First-principles data

Within PBE, ReW4 (R-3m) is found to have a DOS near EF (about ±0.2 eV) of 0.657 states/eV per atom. HfO6Pb2Ru (P4/mmm) was studied in optB88-vdW, where its DOS near EF (about ±0.2 eV) equals 0.397 states/eV per atom, its spin polarization P close to the Fermi level equals -11.14 % and its maximum spin magnetic moment on a single atom equals 0.974 Bohr magnetons.